{"formula": "Ag3Cu2InSn2", "sg": "Pm", "xc": "HSE06 hybrid DFT", "remark": "doubtful: it relaxed to a cell whose proportions differ from the given one's by over 8%", "density of states within about 0.4 eV of the Fermi level [states/eV per atom]": 0.252}